Relaxed structures from a DFT study of Cd on In's site at the In core of the 30° Shockley partial in InP (F-43m)

They can include metastable forms and reference structures, such as a clean host or a free molecule. Learned potentials proposed many of the starting structures, and made any amorphous part.

The defect in the dipole's cell (CdIn287P288, charge +1), relaxed in r2SCAN:
576
Lattice="22.3452 -20.4671 0.9988 21.172 20.4671 -0.9253 0 0 16.707" pbc="T T T"
P 13.006 9.786 -0.398
P 27.513 9.778 -0.252
In 15.432 10.631 -0.276
In 29.909 10.64 -0.343
P 15.463 13.196 -0.259
P 17.896 6.387 -0.223
P 25.144 6.371 -0.186
In 20.314 7.226 -0.185
In 27.547 7.225 -0.241
P 20.284 9.782 -0.206
In 22.697 10.628 -0.2
P 22.698 13.184 -0.166
In 17.888 14.042 -0.18
In 25.104 14.035 -0.199
P 22.81 2.965 -0.096
In 17.97 3.835 -0.148
In 25.213 3.816 -0.114
P 17.96 16.601 -0.095
P 25.129 16.59 -0.12
In 20.384 17.47 -0.068
In 15.862 0.442 0.041
In 22.946 0.412 0.038
P 13.524 -0.48 0.143
P 18.295 -3.83 0.209
In 20.703 -2.984 0.177
In 13.549 -3.034 0.295
In 27.981 -2.996 0.258
P 30.524 -7.241 0.403
P 32.967 -3.759 0.394
In 11.176 -6.566 0.483
In 32.943 -6.34 0.498
P 11.227 -4.051 0.494
P 8.738 -7.286 0.618
In 6.346 -3.007 0.736
In 35.408 -2.929 0.833
P 6.392 -0.444 0.869
In 4.058 0.468 0.985
P 42.938 -0.437 1.08
In 40.54 0.427 1.131
P 35.594 -0.384 1.208
P 4.408 3.001 1.241
In 6.86 3.83 1.304
P 6.921 6.386 1.423
In 35.921 3.886 1.497
P 35.969 6.437 1.549
P 9.975 -0.638 1.632
In 9.36 7.2 1.622
P 11.893 2.92 1.721
P 33.512 3.133 1.688
In 31.137 7.303 1.719
P 31.128 9.844 1.737
In 11.794 10.664 1.672
In 14.303 3.824 1.849
P 14.245 6.381 1.769
P 28.76 6.389 1.842
P 16.653 9.785 1.821
In 26.311 10.628 1.844
In 28.822 3.83 1.913
P 21.526 6.376 1.911
In 16.669 7.227 1.854
In 23.937 7.222 1.903
P 23.904 9.778 1.886
In 19.073 10.631 1.88
P 19.091 13.19 1.911
P 26.304 13.183 1.875
In 21.506 14.044 1.93
P 31.249 -0.457 2.032
P 19.186 2.975 1.963
P 26.426 2.968 1.979
In 21.598 3.821 1.983
P 21.565 16.603 2.016
In 23.976 17.468 1.993
P 24.163 -0.446 2.136
In 12.244 0.409 2.146
In 19.354 0.426 2.145
In 26.555 0.415 2.119
In 21.933 -16.62 2.238
P 16.952 -0.426 2.191
P 19.522 -17.483 2.278
P 22.004 -14.063 2.33
In 24.42 -13.213 2.339
In 21.992 -6.394 2.344
P 21.924 -3.84 2.271
In 17.104 -2.979 2.303
In 24.335 -2.998 2.284
In 33.498 0.663 2.314
In 17.2 -13.189 2.389
P 24.442 -10.655 2.373
P 17.201 -10.637 2.423
In 19.609 -9.793 2.374
In 26.863 -9.813 2.421
P 26.852 -7.254 2.392
P 19.581 -7.238 2.36
In 14.753 -6.4 2.448
P 14.71 -3.844 2.41
P 29.226 -3.848 2.374
In 31.642 -2.96 2.414
In 29.273 -6.406 2.47
In 9.961 -3.102 2.476
P 31.727 -10.692 2.568
In 12.374 -9.81 2.566
P 12.357 -7.263 2.609
P 34.162 -7.226 2.611
In 7.532 -6.437 2.715
In 36.595 -6.403 2.819
P 7.558 -3.886 2.774
In 7.822 0.428 2.801
P 36.656 -3.84 2.898
In 39.103 -3.009 2.999
P 2.969 -0.439 3.09
In 0.581 0.436 3.138
P 39.357 -0.458 3.208
In 36.969 0.381 3.284
P 8.135 2.927 3.377
P 37.097 2.961 3.548
In 10.593 3.722 3.748
P 10.584 6.306 3.732
In 34.775 7.275 3.654
In 32.381 3.989 3.813
P 32.348 6.516 3.801
In 13.001 7.208 3.839
P 13.006 9.782 3.778
In 29.922 10.664 3.837
In 27.554 7.239 3.931
P 27.523 9.793 3.925
In 15.431 10.631 3.9
P 15.457 13.195 3.916
P 15.527 2.97 3.975
P 30.04 2.969 3.988
In 17.954 3.817 4.034
P 17.888 6.374 3.955
P 25.152 6.379 3.992
In 20.307 7.223 3.992
P 20.285 9.781 3.97
In 22.699 10.634 3.976
P 22.713 13.194 4.009
In 17.882 14.037 4.001
In 25.122 14.052 3.976
P 22.819 2.97 4.081
In 25.22 3.823 4.059
P 17.946 16.596 4.091
P 25.188 16.614 4.055
In 20.368 17.462 4.113
P 27.743 -0.454 4.233
P 20.586 -0.437 4.224
In 15.663 0.426 4.241
In 22.979 0.419 4.219
In 30.131 0.393 4.168
P 23.13 -17.475 4.322
In 25.551 -16.613 4.334
In 18.317 -16.623 4.376
P 25.628 -14.057 4.432
In 20.799 -13.207 4.423
P 23.207 -7.244 4.44
P 18.319 -3.839 4.385
P 25.562 -3.849 4.39
In 20.721 -2.989 4.356
In 27.979 -3 4.435
P 13.223 -0.434 4.371
P 18.39 -14.063 4.463
In 28.053 -13.212 4.502
P 20.812 -10.648 4.461
P 28.09 -10.65 4.521
In 16.003 -9.794 4.522
In 23.227 -9.801 4.458
P 15.976 -7.244 4.518
In 18.379 -6.392 4.451
In 25.626 -6.406 4.469
In 13.476 -2.985 4.476
P 13.603 -10.652 4.618
In 30.518 -9.803 4.635
P 30.532 -7.228 4.576
P 32.988 -3.733 4.556
In 11.113 -6.354 4.67
In 32.95 -6.321 4.667
P 11.057 -3.764 4.688
P 8.731 -7.252 4.798
In 6.432 -3 4.904
In 35.457 -2.978 4.998
P 6.733 -0.44 4.994
In 4.287 0.427 5.129
In 33.601 0.657 5.123
P 42.889 -0.445 5.272
In 40.507 0.431 5.331
P 35.849 -0.472 5.431
P 4.444 2.981 5.406
In 6.883 3.815 5.461
P 6.932 6.377 5.585
In 35.96 3.909 5.651
P 35.983 6.452 5.729
In 9.364 7.202 5.79
In 11.794 10.667 5.845
P 11.841 2.886 5.928
P 33.577 3.104 5.873
In 31.139 7.301 5.904
P 31.129 9.842 5.916
In 14.273 3.794 6.037
P 14.23 6.358 5.95
P 28.76 6.391 6.015
In 16.657 7.215 6.03
P 16.648 9.776 5.997
In 26.307 10.624 6.019
P 19.19 2.976 6.136
In 28.819 3.834 6.051
P 21.525 6.377 6.086
In 23.935 7.223 6.076
P 23.9 9.778 6.062
In 19.07 10.626 6.055
P 19.092 13.186 6.086
P 26.296 13.177 6.058
In 21.508 14.043 6.102
P 26.428 2.969 6.155
In 21.6 3.823 6.155
P 21.571 16.603 6.184
In 23.982 17.478 6.153
P 16.969 -0.435 6.288
P 24.172 -0.442 6.33
P 31.5 -0.373 6.251
In 19.363 0.426 6.282
In 26.565 0.417 6.312
In 21.928 -16.613 6.416
P 19.517 -17.479 6.452
P 22.002 -14.056 6.506
In 24.417 -13.198 6.517
P 24.447 -10.641 6.549
P 19.584 -7.233 6.544
In 21.996 -6.391 6.526
P 14.71 -3.855 6.536
P 21.93 -3.836 6.458
P 29.262 -3.819 6.542
In 17.102 -2.987 6.459
In 24.342 -2.995 6.466
In 17.215 -13.181 6.564
P 17.206 -10.629 6.607
In 19.615 -9.787 6.555
In 26.869 -9.799 6.6
P 26.867 -7.237 6.568
In 14.758 -6.408 6.604
In 29.291 -6.385 6.643
In 31.679 -2.912 6.579
In 12.103 0.402 6.566
P 31.728 -10.69 6.741
In 12.375 -9.818 6.697
P 12.359 -7.272 6.696
P 34.161 -7.223 6.782
In 7.524 -6.449 6.907
In 9.925 -3.101 6.916
In 36.6 -6.421 7.005
P 7.526 -3.903 6.996
P 36.661 -3.859 7.092
In 39.101 -3.005 7.189
P 3 -0.427 7.184
In 7.679 0.446 7.227
In 0.605 0.438 7.267
P 39.356 -0.453 7.432
In 36.994 0.464 7.499
P 8.09 2.964 7.578
P 9.931 -0.628 7.742
P 37.12 3.011 7.727
In 34.771 7.299 7.825
In 10.56 3.742 7.944
In 32.365 3.933 7.944
P 10.575 6.32 7.91
P 32.362 6.473 7.971
In 12.996 7.213 8.015
P 13.005 9.786 7.953
In 29.907 10.643 8.016
P 15.555 2.975 8.148
P 17.893 6.388 8.131
In 27.544 7.226 8.106
P 20.283 9.783 8.148
P 27.511 9.779 8.101
In 15.434 10.625 8.079
P 15.466 13.188 8.099
P 30.016 3.004 8.162
In 17.967 3.837 8.205
In 25.212 3.821 8.232
P 25.142 6.375 8.168
In 20.311 7.228 8.168
In 22.695 10.629 8.153
P 22.697 13.185 8.188
In 17.89 14.039 8.178
In 25.103 14.036 8.154
P 25.128 16.591 8.235
In 30.202 0.46 8.288
P 22.81 2.967 8.256
P 17.963 16.599 8.269
In 20.389 17.468 8.29
P 20.542 -0.43 8.405
P 27.822 -0.439 8.397
In 15.858 0.442 8.394
In 22.947 0.415 8.397
P 23.138 -17.474 8.491
In 25.562 -16.614 8.494
In 20.704 -2.982 8.531
P 13.521 -0.48 8.496
In 18.354 -16.607 8.561
P 18.4 -14.051 8.643
P 25.632 -14.057 8.597
In 20.809 -13.198 8.604
P 20.822 -10.641 8.638
In 23.236 -9.794 8.637
P 23.22 -7.237 8.617
In 18.365 -6.385 8.629
In 25.638 -6.394 8.645
P 18.297 -3.829 8.563
P 25.586 -3.836 8.566
In 13.548 -3.035 8.648
In 28.008 -2.992 8.606
In 28.061 -13.224 8.669
P 28.091 -10.657 8.695
In 15.989 -9.786 8.699
P 15.957 -7.232 8.699
P 32.968 -3.752 8.734
P 13.576 -10.617 8.795
In 30.517 -9.809 8.811
P 30.527 -7.232 8.753
In 11.175 -6.566 8.836
In 32.947 -6.342 8.846
P 11.225 -4.051 8.847
P 8.736 -7.284 8.974
In 6.345 -3.005 9.09
In 35.42 -3.01 9.167
P 6.392 -0.443 9.224
In 4.058 0.469 9.342
P 42.96 -0.44 9.447
P 35.728 -0.451 9.544
In 40.572 0.433 9.512
P 4.407 3.003 9.595
In 6.859 3.831 9.658
In 35.991 3.924 9.837
P 6.921 6.387 9.776
P 35.977 6.461 9.899
P 9.974 -0.637 9.985
In 33.563 0.677 9.988
In 9.359 7.2 9.974
In 11.794 10.662 10.024
P 11.892 2.92 10.074
P 33.566 3.162 10.064
P 14.244 6.382 10.122
In 31.144 7.29 10.068
P 31.132 9.833 10.088
In 14.302 3.825 10.203
In 28.805 3.844 10.249
P 28.759 6.397 10.192
In 16.668 7.227 10.21
P 16.652 9.786 10.179
P 23.902 9.78 10.239
In 19.073 10.631 10.236
In 26.308 10.629 10.196
P 26.304 13.184 10.228
P 19.183 2.976 10.315
P 26.422 2.969 10.326
In 21.594 3.823 10.333
P 21.523 6.378 10.264
In 23.932 7.225 10.255
P 19.091 13.19 10.269
In 21.506 14.043 10.286
In 23.977 17.468 10.35
P 21.565 16.601 10.375
P 16.947 -0.426 10.543
P 24.188 -0.44 10.483
P 31.388 -0.429 10.465
In 12.243 0.41 10.499
In 19.347 0.427 10.496
In 26.587 0.418 10.464
P 19.535 -17.476 10.638
In 21.946 -16.614 10.595
P 21.933 -3.834 10.623
In 24.346 -2.992 10.636
P 22.01 -14.056 10.684
In 17.216 -13.178 10.741
In 24.427 -13.206 10.693
P 24.449 -10.647 10.727
In 19.615 -9.786 10.727
P 19.586 -7.232 10.712
P 26.865 -7.24 10.746
In 21.998 -6.389 10.697
P 29.257 -3.825 10.73
In 17.102 -2.979 10.656
P 17.205 -10.628 10.775
In 26.871 -9.803 10.775
In 14.752 -6.401 10.8
In 29.288 -6.393 10.825
P 14.708 -3.846 10.763
In 9.961 -3.102 10.83
In 31.693 -2.985 10.795
P 31.726 -10.691 10.92
In 12.374 -9.813 10.917
P 12.356 -7.266 10.961
P 34.16 -7.227 10.963
In 7.531 -6.435 11.069
P 7.558 -3.884 11.128
In 36.596 -6.415 11.177
In 7.823 0.429 11.155
P 36.651 -3.851 11.26
In 39.095 -3.007 11.355
P 2.973 -0.44 11.45
In 0.587 0.436 11.507
P 39.323 -0.447 11.562
In 36.961 0.464 11.677
P 8.135 2.928 11.73
P 37.107 3.016 11.918
In 34.776 7.273 12.014
In 10.593 3.722 12.101
P 10.584 6.306 12.085
P 32.355 6.483 12.143
P 13.005 9.783 12.132
In 32.34 3.952 12.199
In 13.001 7.209 12.193
In 29.923 10.662 12.186
P 15.527 2.97 12.329
P 29.999 2.991 12.342
P 17.887 6.374 12.31
P 25.148 6.381 12.341
In 20.306 7.222 12.347
In 27.549 7.242 12.283
P 20.285 9.78 12.325
P 27.523 9.796 12.276
In 15.43 10.634 12.258
In 22.699 10.633 12.331
P 15.453 13.199 12.28
In 25.123 14.051 12.331
P 22.814 2.97 12.428
In 17.953 3.817 12.388
In 25.212 3.827 12.407
P 22.714 13.192 12.364
In 17.879 14.042 12.356
P 17.938 16.603 12.447
P 25.19 16.613 12.41
In 20.362 17.463 12.469
P 20.583 -0.437 12.569
P 27.78 -0.449 12.573
In 15.661 0.426 12.595
In 22.975 0.419 12.556
In 30.156 0.447 12.565
P 23.132 -17.474 12.682
In 18.345 -16.607 12.739
In 25.553 -16.613 12.69
P 18.318 -3.839 12.737
P 25.572 -3.843 12.742
In 20.72 -2.989 12.706
P 13.222 -0.435 12.724
P 25.628 -14.057 12.786
P 18.395 -14.049 12.821
In 20.806 -13.199 12.778
P 20.816 -10.641 12.814
In 23.231 -9.796 12.811
P 23.211 -7.239 12.793
In 18.378 -6.392 12.804
In 25.63 -6.401 12.823
In 13.476 -2.985 12.83
In 27.992 -2.999 12.794
In 28.053 -13.214 12.855
P 28.089 -10.652 12.875
In 16.002 -9.796 12.876
P 15.974 -7.245 12.871
P 30.527 -7.234 12.934
P 32.984 -3.757 12.939
P 13.6 -10.654 12.97
In 30.516 -9.808 12.989
In 11.113 -6.356 13.023
In 32.948 -6.342 13.03
P 11.057 -3.766 13.041
P 8.732 -7.254 13.149
In 6.433 -2.999 13.259
P 6.737 -0.44 13.349
In 35.445 -2.969 13.351
In 4.292 0.427 13.486
P 42.866 -0.443 13.627
P 35.708 -0.441 13.688
In 40.477 0.429 13.694
P 4.445 2.981 13.762
In 6.884 3.814 13.816
P 6.932 6.376 13.939
In 35.946 3.933 14.034
P 35.982 6.472 14.093
In 9.364 7.2 14.143
Cd 33.54 0.655 14.219
P 33.561 3.146 14.237
In 11.794 10.663 14.201
P 11.842 2.886 14.281
P 14.23 6.358 14.304
In 31.143 7.294 14.25
P 31.129 9.836 14.26
In 14.274 3.794 14.392
In 28.792 3.848 14.431
P 21.527 6.375 14.439
P 28.756 6.4 14.366
In 16.657 7.215 14.385
In 23.936 7.221 14.431
P 16.648 9.777 14.352
P 23.902 9.776 14.416
In 19.07 10.627 14.409
In 26.308 10.622 14.373
P 19.092 13.187 14.438
P 26.298 13.176 14.411
P 19.191 2.974 14.488
P 26.409 2.966 14.501
In 21.601 3.821 14.509
In 21.507 14.043 14.456
P 21.57 16.603 14.537
In 23.981 17.477 14.505
P 16.97 -0.436 14.64
P 31.364 -0.445 14.648
In 19.365 0.425 14.631
In 26.544 0.412 14.64
P 24.155 -0.447 14.665
P 19.514 -17.482 14.817
In 21.926 -16.615 14.775
P 21.926 -3.838 14.808
In 17.102 -2.987 14.812
In 24.338 -2.998 14.816
P 21.998 -14.059 14.862
In 17.216 -13.173 14.924
In 24.414 -13.203 14.872
P 24.441 -10.647 14.903
In 19.615 -9.786 14.909
P 26.854 -7.251 14.924
P 19.582 -7.232 14.897
In 21.994 -6.393 14.878
P 14.71 -3.855 14.889
P 29.235 -3.848 14.907
In 12.105 0.402 14.92
P 17.205 -10.624 14.962
In 26.863 -9.81 14.955
P 12.359 -7.274 15.049
In 14.758 -6.409 14.958
In 29.276 -6.408 15.004
In 31.652 -2.964 14.966
P 31.727 -10.692 15.095
In 12.374 -9.82 15.052
P 34.159 -7.229 15.144
In 7.526 -6.451 15.259
P 7.528 -3.904 15.349
In 9.927 -3.101 15.27
In 36.589 -6.399 15.363
P 36.636 -3.835 15.46
In 39.079 -2.998 15.542
P 2.996 -0.427 15.535
In 0.599 0.435 15.616
In 7.682 0.446 15.582
P 39.269 -0.441 15.772
In 36.872 0.442 15.841
P 8.091 2.964 15.932
P 9.933 -0.629 16.096
P 37.09 2.996 16.091
In 34.759 7.298 16.195
In 10.562 3.742 16.298
In 32.345 3.946 16.319
P 10.575 6.32 16.265
P 32.346 6.488 16.329
In 12.997 7.213 16.37
P 15.557 2.975 16.502
P 29.994 2.998 16.51
P 27.731 -0.452 16.741
In 30.1 0.445 16.65
P 23.137 -17.477 16.846
In 25.561 -16.617 16.848
P 20.541 -0.432 16.756
In 18.322 -16.618 16.918
P 25.564 -3.849 16.92
P 18.39 -14.059 16.999
P 25.63 -14.061 16.951
In 20.799 -13.206 16.959
In 28.059 -13.228 17.023
P 28.089 -10.663 17.049
P 20.815 -10.648 16.992
In 23.229 -9.802 16.991
P 23.209 -7.246 16.971
In 18.364 -6.386 16.983
In 25.626 -6.405 17
In 15.986 -9.786 17.056
P 15.955 -7.232 17.053
P 13.574 -10.616 17.152
In 30.515 -9.814 17.166
